Within HSE06, Lu6TeO12 in R-3, no. 148 is found to have an energy of formation of -3.19 eV per atom. Within r2SCAN+U, MgW4O12 in P1, no. 1 is found to have an energy of formation of -2.24 eV per atom. ZrRhAs in F-43m, no. 216 was studied in r2SCAN, where its energy of formation equals -1.16 eV per atom. Within r2SCAN, MnNi2 in I41/amd, no. 141 is found to have an energy of formation of -0.19 eV per atom. Within r2SCAN+rVV10, In2Te4S in P-1 is found to have an energy of formation of -0.36 eV per atom. Experimentally, VO2 (P42/mnm) has a formation enthalpy of -713 kJ/mol (tetragonal). rutile VO2 in P42/mnm, no. 136 was studied in SCAN, where its energy of formation equals -2.65 eV per atom. Cu2Ag2Sn in R-3m, no. 166 was studied in r2SCAN+rVV10, where its energy of formation equals 0.09 eV per atom. Y2Pt2O7 in Pnma, no. 62 was studied in HSE06, where its energy of formation equals -2.03 eV per atom. Within r2SCAN+rVV10, AuAlTe2 in I-42d, no. 122 is found to have an energy of formation of -0.30 eV per atom. Cs4AgBr2Cl in P4/mmm was studied in r2SCAN, where its energy of formation equals -1.51 eV per atom. Ag3BiNiO6 in C2, no. 5 was studied in r2SCAN+U, where its energy of formation equals -0.59 eV per atom. ScBr2Cl in Immm, no. 71 was studied in r2SCAN+rVV10, where its energy of formation equals -2.10 eV per atom. NaSrAu2Sb2 in P-3m1 was studied in r2SCAN, where its energy of formation equals -0.69 eV per atom. Within HSE06, CuSi2N3 in Cmc21, no. 36 is found to have an energy of formation of -0.82 eV per atom. Within r2SCAN, PtSe in P42/mmc, no. 131 is found to have an energy of formation of -0.38 eV per atom. CsNb3O8 in Cmcm, no. 63 was studied in HSE06, where its energy of formation equals -2.72 eV per atom.